* La2Mg3Zn (R-3m): r2SCAN meta-GGA absolute value of the nuclear quadrupole coupling constant of magnesium 3.91 MHz, Mg NQR frequency ν_NQR (highest line) 1.16 MHz, electric field gradient V_zz at Zn 3.23 ×10²¹ V/m², quadrupole asymmetry parameter for zinc 0.00, absolute value of the nuclear quadrupole coupling constant of zinc 9.54 MHz, Zn NQR frequency ν_NQR (highest line) 2.86 MHz
* Na3K2CsI6 (C2/m): r2SCAN+rVV10 absolute value of the nuclear quadrupole coupling constant of potassium 1.01 MHz, K NQR frequency ν_NQR (highest line) 0.514 MHz
* KCsPo (Pnma): r2SCAN+rVV10 absolute value of the nuclear quadrupole coupling constant of potassium 0.728 MHz, K NQR frequency ν_NQR (highest line) 0.376 MHz, electric field gradient V_zz at Po 3.02 ×10²¹ V/m², quadrupole asymmetry parameter for polonium 0.00
* ZrHfSc2As4 (P2/m): r2SCAN meta-GGA absolute value of the nuclear quadrupole coupling constant of zirconium 4.96 MHz, Zr NQR frequency ν_NQR (highest line) 1.48 MHz
* PdLi2Rb2O4 (C2/m): r2SCAN meta-GGA absolute value of the nuclear quadrupole coupling constant of lithium 0.259 MHz, Li NQR frequency ν_NQR (highest line) 0.130 MHz
* Cs2RbTiF6 (P-1): r2SCAN+U absolute value of the nuclear quadrupole coupling constant of rubidium 2.63 MHz, Rb NQR frequency ν_NQR (highest line) 1.42 MHz, electric field gradient V_zz at Ti 7.69 ×10²¹ V/m², quadrupole asymmetry parameter for titanium 0.07, absolute value of the nuclear quadrupole coupling constant of titanium 45.9 MHz, Ti NQR frequency ν_NQR (highest line) 9.84 MHz
* CrMgB4 (I-4m2): r2SCAN meta-GGA absolute value of the nuclear quadrupole coupling constant of chromium 11.8 MHz, Cr NQR frequency ν_NQR (highest line) 6.41 MHz
* NbTa4Ge3 (I4/mcm): r2SCAN meta-GGA absolute value of the nuclear quadrupole coupling constant of niobium 21.7 MHz, Nb NQR frequency ν_NQR (highest line) 3.62 MHz
* Ba2LiB5O10 (P21/m): r2SCAN meta-GGA absolute value of the nuclear quadrupole coupling constant of barium 44.5 MHz, Ba NQR frequency ν_NQR (highest line) 25.0 MHz
* CuAg2ZnGa (Imm2): r2SCAN meta-GGA absolute value of the nuclear quadrupole coupling constant of zinc 17.8 MHz, Zn NQR frequency ν_NQR (highest line) 5.24 MHz, electric field gradient V_zz at Ga 7.29 ×10²¹ V/m², quadrupole asymmetry parameter for gallium 0.49, absolute value of the nuclear quadrupole coupling constant of gallium 30.1 MHz, Ga NQR frequency ν_NQR (highest line) 15.7 MHz
* ZnSc6As2 (P-62m): r2SCAN meta-GGA absolute value of the nuclear quadrupole coupling constant of arsenic 10.8 MHz, As NQR frequency ν_NQR (highest line) 5.42 MHz
* In2KBr3 (I4/mmm): r2SCAN+rVV10 absolute value of the nuclear quadrupole coupling constant of indium 18.7 MHz, In NQR frequency ν_NQR (highest line) 3.12 MHz
* Ga2Ir4SrGe4 (I-42m): r2SCAN meta-GGA absolute value of the nuclear quadrupole coupling constant of gallium 48.8 MHz, Ga NQR frequency ν_NQR (highest line) 26.3 MHz, electric field gradient V_zz at Ge -18.7 ×10²¹ V/m², quadrupole asymmetry parameter for germanium 0.16, absolute value of the nuclear quadrupole coupling constant of germanium 88.8 MHz, Ge NQR frequency ν_NQR (highest line) 14.8 MHz
* TiSc3 (P63/mmc): r2SCAN meta-GGA absolute value of the nuclear quadrupole coupling constant of titanium 6.99 MHz, Ti NQR frequency ν_NQR (highest line) 1.50 MHz
* PuCs2I2Cl4 (C2/m): r2SCAN+U absolute value of the nuclear quadrupole coupling constant of iodine 309 MHz, I NQR frequency ν_NQR (highest line) 92.6 MHz, electric field gradient V_zz at Cl 3.89 ×10²¹ V/m², quadrupole asymmetry parameter for chlorine 0.10, absolute value of the nuclear quadrupole coupling constant of chlorine 7.68 MHz, Cl NQR frequency ν_NQR (highest line) 3.85 MHz
* CaPd4ZnGa2 (R-3m): r2SCAN meta-GGA absolute value of the nuclear quadrupole coupling constant of zinc 4.86 MHz, Zn NQR frequency ν_NQR (highest line) 1.46 MHz, electric field gradient V_zz at Ga 7.10 ×10²¹ V/m², quadrupole asymmetry parameter for gallium 0.00, absolute value of the nuclear quadrupole coupling constant of gallium 29.3 MHz, Ga NQR frequency ν_NQR (highest line) 14.7 MHz
* NiTiP2 (P4/nmm): r2SCAN meta-GGA absolute value of the nuclear quadrupole coupling constant of nickel 12.9 MHz, Ni NQR frequency ν_NQR (highest line) 6.45 MHz
* TiPd2Au (P4/mmm): r2SCAN meta-GGA absolute value of the nuclear quadrupole coupling constant of palladium 89.1 MHz, Pd NQR frequency ν_NQR (highest line) 26.7 MHz
* InPtPd2 (Pmmn): r2SCAN meta-GGA absolute value of the nuclear quadrupole coupling constant of indium 26.7 MHz, In NQR frequency ν_NQR (highest line) 4.38 MHz
* TiCuZn11 (C2/m): r2SCAN meta-GGA absolute value of the nuclear quadrupole coupling constant of copper 5.12 MHz, Cu NQR frequency ν_NQR (highest line) 2.64 MHz
* SbSI (Pnma): r2SCAN+rVV10 absolute value of the nuclear quadrupole coupling constant of sulfur 9.62 MHz, S NQR frequency ν_NQR (highest line) 5.38 MHz, electric field gradient V_zz at I -28.3 ×10²¹ V/m², quadrupole asymmetry parameter for iodine 0.77, absolute value of the nuclear quadrupole coupling constant of iodine 471 MHz, I NQR frequency ν_NQR (highest line) 130 MHz
* Zn4Cu3Ca2 (Fmmm): r2SCAN meta-GGA absolute value of the nuclear quadrupole coupling constant of zinc 8.23 MHz, Zn NQR frequency ν_NQR (highest line) 2.21 MHz
* CoCrP (P-62m): r2SCAN meta-GGA absolute value of the nuclear quadrupole coupling constant of cobalt 23.5 MHz, Co NQR frequency ν_NQR (highest line) 5.00 MHz
* NpSc2Cs2Te6 (C2/m): r2SCAN+rVV10 absolute value of the nuclear quadrupole coupling constant of scandium 1.82 MHz, Sc NQR frequency ν_NQR (highest line) 0.391 MHz
* GaCuZr (P63/mmc): r2SCAN meta-GGA absolute value of the nuclear quadrupole coupling constant of copper 33.9 MHz, Cu NQR frequency ν_NQR (highest line) 16.9 MHz, electric field gradient V_zz at Ga 4.41 ×10²¹ V/m², quadrupole asymmetry parameter for gallium 0.00, absolute value of the nuclear quadrupole coupling constant of gallium 18.2 MHz, Ga NQR frequency ν_NQR (highest line) 9.12 MHz
* Ti3Cr2La2Ba3O15 (Cmmm): r2SCAN+U absolute value of the nuclear quadrupole coupling constant of chromium 2.16 MHz, Cr NQR frequency ν_NQR (highest line) 1.14 MHz
* InBiRb2Te4 (I-42m): r2SCAN+rVV10 absolute value of the nuclear quadrupole coupling constant of bismuth 4.73 MHz, Bi NQR frequency ν_NQR (highest line) 0.789 MHz, electric field gradient V_zz at In -2.31 ×10²¹ V/m², quadrupole asymmetry parameter for indium 0.00, absolute value of the nuclear quadrupole coupling constant of indium 43.2 MHz, In NQR frequency ν_NQR (highest line) 7.20 MHz
* GaHCl2 (C2/c): r2SCAN+rVV10 absolute value of the nuclear quadrupole coupling constant of hydrogen 0.084 MHz, H NQR frequency ν_NQR (highest line) 0.063 MHz
* NbTiYO6 (P-31c): r2SCAN meta-GGA absolute value of the nuclear quadrupole coupling constant of oxygen 0.863 MHz, O NQR frequency ν_NQR (highest line) 0.242 MHz
* MnNb2Si2 (P4/mbm): r2SCAN meta-GGA absolute value of the nuclear quadrupole coupling constant of manganese 2.89 MHz, Mn NQR frequency ν_NQR (highest line) 0.867 MHz, electric field gradient V_zz at Si -1.69 ×10²¹ V/m², quadrupole asymmetry parameter for silicon 0.70
* Cs3Sc(AsO4)2 (P-3m1): r2SCAN meta-GGA absolute value of the nuclear quadrupole coupling constant of arsenic 35.3 MHz, As NQR frequency ν_NQR (highest line) 17.7 MHz
* Ir3ZrSc2 (Cmmm): r2SCAN meta-GGA absolute value of the nuclear quadrupole coupling constant of zirconium 14.1 MHz, Zr NQR frequency ν_NQR (highest line) 4.13 MHz